Calculated properties

monoclinic Zr2TiVS8 (P2/m, no. 10), Se replacing S (Se_S) (site 4 of 4), 1 in 16 | r2SCAN+D3(BJ) | a-axis lattice constant 6.141 angstrom | b-axis length 3.546 angstrom | unit cell dimension c 11.53 angstrom | average of the 3 shortest interatomic distances from the doping site 2.579 angstrom | per-atom volume change ΔV/V0 1.996 %
tetragonal FeIn2O4 (I41/amd, no. 141), Cu replacing Fe (Cu_Fe), 1 in 4 | DFT (PBEsol) | a-axis lattice constant 6.319 angstrom | unit cell dimension c 8.949 angstrom | average of the 4 shortest interatomic distances from the doping site 2.072 angstrom | per-atom volume change ΔV/V0 -0.391 %
famatinite Cu3SbS4, Zn replacing Cu (Zn_Cu) (site 2 of 2), 1 in 12 | DFT-LDA | N(E) within ~0.4 eV of EF 0.319 states/eV per atom
orthorhombic MgIrO4 (Pnc2, no. 30), S replacing O (S_O) (next to 2 Ir and 1 Mg), 1 in 16 | DFT (PBEsol) | N(E) within ~0.4 eV of EF 0.645 states/eV per atom